Calculated properties

Calculations on lutetium dicarbide (LuC2) in C2/m with DFT-PBEsol yield a mean distance from the Lu site to its 9 nearest neighbours of 2.533 Å.